Calculated properties

compound	space group	functional	remark	effective mass of electrons [mₑ]
strontium gold phosphide Sr2AuP	R3m	optB88-vdW	-	0.36
RbTaOBr4	C2	rSCAN	doubtful	1.43